Calculations on a Ga atom (bonded to 4 O; 3.59 Å from the defect) at interstitial H (charge +1; as a hydroxyl; nearest metals Zn at 2.3 Å, Zn at 2.4 Å, Zn at 2.4 Å, Zn at 2.6 Å and Ga at 3.6 Å) in amorphous Ga-Zn oxide (Ga:Zn = 1:1) with LAK on r2SCAN geometries (remark: such values missed their lab check; a learned potential made the glass) yield a ⁷¹Ga quadrupole coupling constant (C_Q) of -26.8 MHz.
With r²SCAN, we obtain for a Ga atom (bonded to 4 O; 2.75 Å from the defect) at interstitial H (charge -1; as H on metal; nearest metals Zn at 1.6 Å, Ga at 1.8 Å, Ga at 2.4 Å, Ga at 2.8 Å and Ga at 2.9 Å) in amorphous indium gallium zinc oxide with an atomic ratio of In:Ga:Zn = 1:4:1 (remark: such values missed their lab check; a learned potential made the glass; usually not the lowest form at this charge; includes a lasting rearrangement of the glass) a ⁷¹Ga quadrupole coupling constant (C_Q) of 22.9 MHz and an asymmetry parameter η of the electric field gradient tensor of 0.68.
With r²SCAN, we obtain for a Ga atom (bonded to 4 O; 3.87 Å from the defect) (the lower in coupling of 2 such) at an O vacancy (charge +2; the missing O was bonded to 3 Ga; nearest metals Ga at 1.8 Å, Ga at 1.9 Å, Ga at 3.3 Å, Ga at 3.5 Å and Ga at 3.6 Å) in In-Ga-O in the amorphous phase (In:Ga at. ratio 1:5) (remark: such values missed their lab check; a learned potential made the glass; includes a lasting rearrangement of the glass) a ⁷¹Ga quadrupole coupling constant (C_Q) of -24.0 MHz and an asymmetry parameter η of the electric field gradient tensor of 0.47.
With r2SCAN with semicore states, we obtain for a Ga atom (bonded to 4 O at 1.79 to 1.87 Å) (the lower in coupling of 2 such) in amorphous Ga-Zn oxide (Ga:Zn = 2:1) (defect-free, quenched sample 4) (remark: such values missed their lab check; a learned potential made the glass) a ⁷¹Ga quadrupole coupling constant (C_Q) of 12.4 MHz.
Calculations on a Ga atom (bonded to 4 O; 3.58 Å from the defect) at interstitial H (charge -1; as H on metal; nearest metals Zn at 1.6 Å, Zn at 1.9 Å, Ga at 2.5 Å, Zn at 2.6 Å and Ga at 3.0 Å) in amorphous In-Ga-Zn oxide (In:Ga:Zn = 1:1:2) with r²SCAN (remark: such values missed their lab check; a learned potential made the glass; usually not the lowest form at this charge) yield a ⁷¹Ga quadrupole coupling constant (C_Q) of -16.5 MHz and an asymmetry parameter η of the electric field gradient tensor of 0.87.
Calculations on a Ga atom (bonded to 4 O; 3.59 Å from the defect) at an O vacancy holding two H (charge 0; as two H on metals; the missing O was bonded to 1 In, 1 Ga and 1 Zn; nearest metals Zn at 1.8 Å, Ga at 2.1 Å, In at 2.6 Å, Ga at 3.1 Å and Ga at 3.2 Å) in amorphous indium gallium zinc oxide with an atomic ratio of In:Ga:Zn = 1:2:1 with LAK on r2SCAN geometries (remark: such values missed their lab check; a learned potential made the glass; the sign means little, as η is near 1) yield a ⁷¹Ga quadrupole coupling constant (C_Q) of 11.2 MHz.
Calculations on a Ga atom (bonded to 4 O at 1.81 to 1.97 Å) in amorphous Ga-Zn oxide (Ga:Zn = 1:2) (defect-free, quenched sample 3) with r2SCAN with semicore states (remark: such values missed their lab check; a learned potential made the glass) yield a ⁷¹Ga quadrupole coupling constant (C_Q) of 27.9 MHz.
Calculations on a Ga atom (bonded to 4 O; 3.85 Å from the defect) at an O vacancy (charge 0; the missing O was bonded to 2 In, 1 Ga and 1 Zn; nearest metals In at 1.9 Å, Ga at 2.2 Å, Zn at 2.4 Å, In at 2.8 Å and Ga at 3.5 Å) in amorphous indium gallium zinc oxide with an atomic ratio of In:Ga:Zn = 2:3:1 with LAK on r2SCAN geometries (remark: such values missed their lab check; a learned potential made the glass) yield a ⁷¹Ga quadrupole coupling constant (C_Q) of -15.8 MHz.
With HSE06 on r2SCAN geometries, we obtain for a Ga atom (with a share of the trapped electrons; neighbours O at 1.86, 1.89 and 1.95 Å; nearest metal In at 2.95 Å; 1.62 Å from the defect) at an O vacancy (charge 0; the missing O was bonded to 2 In and 1 Ga; nearest metals Ga at 1.6 Å, In at 2.0 Å, In at 2.3 Å, In at 3.6 Å and In at 3.7 Å) in amorphous In-Ga oxide (In:Ga = 1:1) (remark: such values missed their lab check; a learned potential made the glass) a ⁷¹Ga quadrupole coupling constant (C_Q) of -17.0 MHz and an asymmetry parameter η of the electric field gradient tensor of 0.69.
Calculations on a Ga atom (bonded to 4 O; 3.00 Å from the defect) at interstitial H (charge +1; as a hydroxyl; nearest metals Ga at 2.3 Å, Ga at 2.4 Å, Ga at 2.7 Å, Ga at 2.7 Å and Ga at 3.0 Å) in am-Ga2O3 with LAK on r2SCAN geometries (remark: such values missed their lab check; a learned potential made the glass) yield a ⁷¹Ga quadrupole coupling constant (C_Q) of 14.5 MHz.
Calculations on a Ga atom (bonded to 4 O; 3.25 Å from the defect) at an O vacancy holding one H (charge +1; as H on metal; the missing O was bonded to 3 Ga; nearest metals Ga at 1.9 Å, Ga at 2.3 Å, Ga at 2.7 Å, Ga at 2.9 Å and Ga at 2.9 Å) in amorphous In-Ga oxide (In:Ga = 1:2) with LAK on r2SCAN geometries (remark: such values missed their lab check; a learned potential made the glass) yield a ⁷¹Ga quadrupole coupling constant (C_Q) of -17.2 MHz.
With r²SCAN, we obtain for a Ga atom (neighbours O at 1.88, 1.88, 1.94, 1.96 and 2.10 Å; nearest metal Zn at 2.73 Å; 2.7 Å from the defect) at interstitial H (charge +1; as a hydroxyl; nearest metals Zn at 2.3 Å, Zn at 2.5 Å, Ga at 2.7 Å, Ga at 3.0 Å and In at 3.0 Å) in a-InGaZnO4 obtained at a quenching rate of 270 K ps⁻¹ (remark: such values missed their lab check; a learned potential made the glass) a ⁷¹Ga quadrupole coupling constant (C_Q) of -6.5 MHz and an asymmetry parameter η of the electric field gradient tensor of 0.23.